DFT results

[DFT-r2SCAN] Rb5InC2O6F2 (Pm) (remark: doubtful): conduction-band effective mass = 1.12 mₑ
[DFT-r2SCAN] Ca2AuZn3 (R-3m): intrinsic resistivity at 300 K = 15.5 μΩ·cm
[mBEEF] Ca2Zr3O8 (C2/m): calculated minimum vertical band gap = 4.566 eV
[DFT-HSE06] CaMgYWO6 (Cm): calculated band gap = 0.00 eV
[DFT-PBEsol] Mo2WB6 (R-3m): Debye temperature from elastic wave velocities = 643.0 K
[PET-MAD-S 1.6 (machine-learned potential)] CsRbLi2Hg2S4 (Cmm2): average volume per atom = 27.0 Å³ per atom
[AM05] Ba2LaAsO6 (Fm-3m): calculated band gap = 3.60 eV
[DFT (LDA)] Cu3Pt (I4/mmm): electronic density of states near the Fermi level (within about 0.2 eV) = 0.322 states/eV per atom, avg. Fermi velocity v_F = 7.512 10⁵ m/s
[DFT-HSE06] rock-salt titanium carbide (remark: without LO-TO splitting): highest phonon wavenumber at q = 0 (without LO–TO splitting) = 527 cm^-1
[AM05] Mg3Se2Te (Imm2): K_0 = 42 GPa
[SCAN+rVV10] HfNb (P21/m): electronic density of states near the Fermi level (within about 0.2 eV) = 1.270 states/eV per atom, avg. Fermi velocity v_F = 3.166 10⁵ m/s
[HSE12s] Ba2CaRuO6 (I4/m) (remark: not the ground state): magnetic moment per atom = 0.20 μ_B/atom
[DFT-r2SCAN] HfNbCN (P4/mmm): electronic density of states near the Fermi level (within about 0.2 eV) = 0.351 states/eV per atom, avg. Fermi velocity v_F = 8.033 10⁵ m/s, G_VRH = 187.0 GPa, Hill-averaged Young's modulus = 463.4 GPa, elastic constant C11 = 560.2 GPa, elastic constant C12 = 227.5 GPa
[DFT-r2SCAN] Ca2GaSn (Amm2): average volume per atom = 28.3 Å³ per atom
[MACE-MPA-0 (machine-learned potential)] Ge3Si6C (Cm), +1.5% uniaxial strain parallel to [001] (remark: without LO-TO splitting): highest phonon wavenumber at q = 0 (without LO–TO splitting) = 466 cm^-1
[optPBE-vdW] BeGeN2 (I-42d): m_h* (harmonic average over directions) = 0.527 mₑ
[DFT-r2SCAN] LaRu2Ge2 (I4/mmm): crystallographic density D_x = 8.582 g/cm3, average nearest-neighbor distance ⟨d_NN⟩ = 2.615 Å, lattice parameter a = 4.308 Å, cell parameter along the c axis = 10.14 Å, mean distance between the ruthenium site and the 4 closest atoms = 2.438 Å [measured: a = 4.288, c = 10.133 Å (CeAl2Ga2 type)]
[PET-OMAD-S (machine-learned potential)] Ba2CdWO6 (I4/m): elastic constant C44 = 28.95 GPa, Poisson's ratio ν_H in the Hill approximation = 0.353, polycrystalline longitudinal sound velocity = 4.862 km/s, isotropic aggregate V_S = 2.318 km/s, Debye temperature from elastic wave velocities = 318.7 K
[DFT-PBEsol] Ru2Pt (R32): electronic density of states near the Fermi level (within about 0.2 eV) = 1.104 states/eV per atom, free-carrier plasma energy averaged over all directions = 5.294 eV, basal-plane Drude plasma energy ħω_p = 5.072 eV, bare c-axis plasma frequency ω_p,c = 5.713 eV, direction-averaged ρλ = 6.934 10⁻¹⁶ Ω m², product of resistivity and electron mean free path in the ab plane = 8.074 10⁻¹⁶ Ω m²
[DFT-PBEsol] ZnSc2O4 (Fd-3m): m_h* (harmonic average over directions) = 0.937 mₑ, G_VRH = 76.96 GPa, Hill-averaged Young's modulus = 199.3 GPa, elastic constant C11 = 241.6 GPa, elastic constant C12 = 122.0 GPa
[DFT-PBEsol] B5N4P (I-4m2): K_0 = 313 GPa
[DFT-PBEsol] Sc3AlO (Pm-3m): intrinsic resistivity at 300 K = 26.9 μΩ·cm
[DFT-PBEsol] W3Te (Pm-3n): Poisson's ratio ν_H in the Hill approximation = 0.361, polycrystalline longitudinal sound velocity = 4.539 km/s, isotropic aggregate V_S = 2.115 km/s, Debye temperature from elastic wave velocities = 277.2 K
[DFT-r2SCAN] Ag2CdSiSeTe3 (Cm) (remark: without LO-TO splitting): highest phonon wavenumber at q = 0 (without LO–TO splitting) = 373 cm^-1
[DFT-PBEsol] Lu4PdPt3P4 (Fmm2): heat of formation = -1.30 eV atom⁻¹
[DFT-HSE06] Zr2S3Te (P3m1), -1% (0001) biaxial strain: calculated band gap = 0.00 eV
[DFT-PBEsol] Ba2Al3InO8 (P3): maximum zone-centre phonon frequency ω_max of the modelled cell = 949.2 cm^-1
[MS1] Cd2InBiO6 (R3): m_h* (harmonic average over directions) = 1.872 mₑ
[DFT-r2SCAN] BaMnGa2Ge (P4/mmm), +2.4% (100) biaxial strain: cell parameter along the c axis = 4.748 Å, crystallographic density D_x = 6.180 g/cm3, average nearest-neighbor distance ⟨d_NN⟩ = 2.572 Å, shortest center-to-vertex distance in the Ba coordination polyhedron = 3.346 Å, longest Ba bond length in the first coordination shell = 3.394 Å, perpendicular strain ε_⊥ along the (100) normal = -0.440 %
[GFN1-xTB (tight binding)] Al4P3Sb (Amm2), -1% uniaxial strain parallel to [100]: average volume per atom = 22.0 Å³ per atom
[BLYP] Ta2VMo (Fm-3m): lowest q = 0 optical phonon frequency ν_opt (minus sign if imaginary) = 134.6 cm^-1
[DFT-PBEsol] Y4Au3Li (P4/mmm), -1.2% (001) biaxial strain: lowest q = 0 optical phonon frequency ν_opt (minus sign if imaginary) = 39.83 cm^-1